rev-vdW-DF2//r²SCAN+rVV10 gives the reaction Si3H8(g) → SiH(SiH3)2* + H* (dissociative adsorption) at two top atoms that face each other across a trough (bare Si and bare Si) on otherwise H-covered Si(110) (1.25 nm² cell) (remark: r2SCAN+rVV10 missed its lab check on barriers; the saddle may be that of another motion) an activation barrier (from the adsorbed state) of 0.01 eV, a transition-state energy (relative to the separated reactants) of -0.53 eV, a reverse barrier of 2.05 eV and an overall barrier (largest rise from any state to a later one) of 0.01 eV. HSE06-D3(BJ)//r²SCAN+rVV10 gives the ligand transfer F* + SiCl(CH3)3 → Cl* + SiF(CH3)3, which hands Cl to a top Si atom (originally bonded to 3 O and 1 F) on amorphous-phase SiO2, θ(F) = 4.1 nm⁻² (1.45 nm² cell) (remark: r2SCAN+rVV10 missed its lab check on barriers; one patch of a glass that a learned potential made; the surface is metastable, as it has a lower form) an activation barrier (from the adsorbed state) of 1.84 eV, a transition-state energy (relative to the separated reactants) of 1.35 eV, a reverse barrier (from the adsorbed products) of 1.41 eV and an overall barrier (largest rise from any state to a later one, desorption included) of 1.84 eV. HSE06-D3(BJ)//r²SCAN+rVV10 with a ωB97M-V cluster correction predicts that the etch step (*Ge)2(*GeH)Ge(OH) + HBr(g) → (*Ge)2GeBr(OH) + *GeH2 (HBr breaking the Ge-Ge dimer bond) on Ge(100)-(2×1), with one OH and one H on each dimer, and every OH on the same side of the row (at the Ge that starts bonded to O at 1.80, Ge at 2.44, Ge at 2.45 and Ge at 2.51 Å, whose 2.51 Å bond breaks, 1.28 nm² cell) (remark: r2SCAN+rVV10 missed its lab check on barriers; a higher saddle may lie on the way; a proton is already shared or passed in the adsorbed state) has an activation barrier (from the adsorbed state) of 1.87 eV. RPBE//r²SCAN+rVV10 predicts that the etch step (*N)2SiF2 + HF(g) + H2O(g) → (*N)SiF3 + *NH + H2O(g) (HF breaking the Si-N back bond, with H2O as the proton's relay; once the site has reacted with 1 HF) on NH2/NH-terminated a-Si3N4 (4.3 NH2 nm⁻², 4.3 NH nm⁻²) (at the Si that starts bonded to F at 1.59, F at 1.60, N at 1.71 and N at 1.73 Å, whose 1.71 Å bond breaks, 1.16 nm² cell) (remark: r2SCAN+rVV10 missed its lab check on barriers; a proton is already shared or passed in the adsorbed state; its edge-sharing tetrahedra may be unusually reactive; one patch of a glass that a learned potential made; one site of one small amorphous model; the surface is metastable, as it has a lower form) has an activation barrier (from the adsorbed state) of 1.47 eV.